First-principles data

Al2YInN4 [I-4, tetragonal] / PBEsol / long-wavelength refractive index (mean over directions): 2.499 / birefringence (extraordinary less ordinary index): -0.060
rock-salt strontium sulfide, +1.5% (111) biaxial strain / PBEsol / long-wavelength refractive index (mean over directions): 2.194 / birefringence (extraordinary less ordinary index): -0.010; vs expt.: unstrained SrS (Fm-3m): refractive index = 2.107 (at 589 nm, 298 K)
Al2PAs [I-42d, tetragonal] / PBEsol / long-wavelength refractive index (mean over directions): 2.988
InKSe2 [I4/mcm, tetragonal] / PBEsol / long-wavelength refractive index (mean over directions): 2.478
PdHfSi [F-43m, cubic] / PBEsol / long-wavelength refractive index (mean over directions): 4.185 / birefringence (extraordinary less ordinary index): 0.000
MgAl2GeN4 [I-4] / PBEsol / long-wavelength refractive index (mean over directions): 2.215 / birefringence (extraordinary less ordinary index): -0.013
YGaN2 [P-4m2] / PBEsol / long-wavelength refractive index (mean over directions): 2.684
yttrium tantalate [I4_1/amd, tetragonal] / PBEsol / long-wavelength refractive index (mean over directions): 1.988 / birefringence (extraordinary less ordinary index): 0.136
Mg2CaAs2 [P-3m1, trigonal], at a pressure of 3 GPa / PBEsol / long-wavelength refractive index (mean over directions): 3.023
ZnBeS2 [P3m1, trigonal] / PBEsol / long-wavelength refractive index (mean over directions): 2.386 / birefringence (extraordinary less ordinary index): 0.064
half-Heusler TiCoSb [F-43m], +2.4% biaxial strain in the (001) plane / PBEsol / long-wavelength refractive index (mean over directions): 4.525